- gas-phase ligand-exchange reaction MoH2Cl3 + SiH4 → MoH3Cl2 + SiH3Cl: ωB97X-D3(BJ) interatomic distance R(Mo-H) of the newly created bond in the first product 1.65 angstrom, first-product Mayer bond order for the newly created Mo–H bond 0.95, charge on Mo in the first product from Hirshfeld population analysis 0.53 e, d(Si–Cl) of the new bond in the second product 2.05 angstrom, MBO of the newly formed Si–Cl bond in product 2 1.13, Hirshfeld partial charge q(Si) in the second product 0.34 e